Simulation summary

According to PBEsol on r2SCAN geometries, the mean line of the regular Mo atoms inside the electrode in a stack of Mo(110)/amorphous SiO2/Mo(110) with an excess of 1.8 O atoms nm⁻² (remark: one small model of the interface; the stack has a lower, rebuilt form) has a std. dev. over atoms of the initial-state Mo 3d BE shift of 0.02 eV.